Simulation summary

Task: estimate the PET-MAD-S 1.6 (machine-learned potential) result for the (001) surface of LaZrCu in Cmcm (4.9 Å film).
Answer: γ_surf 1.16 J/m²